DFT results

With DD-r2SCANH with spin-orbit coupling, we obtain for orthorhombic Cs₂MgSiO₄ (space group Cmc2₁) a difference between the lowest direct and fundamental band gaps (E_dir − Eg) in DD-r2SCANH of 0.03 eV.

With DD-r2SCANH with spin-orbit coupling, we obtain for β-lead(II) oxide a difference between the lowest direct and fundamental band gaps (E_dir − Eg) in DD-r2SCANH of 0.32 eV.

With DD-r2SCANH with spin-orbit coupling, we obtain for hexagonal NaNbSe₂ (space group P6₃/mmc) a difference between the lowest direct and fundamental band gaps (E_dir − Eg) in DD-r2SCANH of 0.49 eV.

Calculations on monoclinic KCu₃Te₂ (space group C2/m) with DD-r2SCANH with spin-orbit coupling yield a difference between the lowest direct and fundamental band gaps (E_dir − Eg) in DD-r2SCANH of 0.01 eV.

Calculations on tetragonal lithium nitridotungstate (Li₆WN₄) (space group P4₂/nmc) with DD-r2SCANH with spin-orbit coupling yield a difference between the lowest direct and fundamental band gaps (E_dir − Eg) in DD-r2SCANH of 0.04 eV.

With DD-r2SCANH with spin-orbit coupling, we obtain for trigonal Tl₂BaSe₂ (space group P3̄m1) a difference between the lowest direct and fundamental band gaps (E_dir − Eg) in DD-r2SCANH of 0.03 eV.

Calculations on double perovskite cesium sodium scandium chloride with DD-r2SCANH with spin-orbit coupling yield a difference between the lowest direct and fundamental band gaps (E_dir − Eg) in DD-r2SCANH of 0.00 eV.

Calculations on cubic zinc nitrate (Zn(NO₃)₂) (space group Pa3̄) with DD-r2SCANH with spin-orbit coupling yield a difference between the lowest direct and fundamental band gaps (E_dir − Eg) in DD-r2SCANH of 0.06 eV.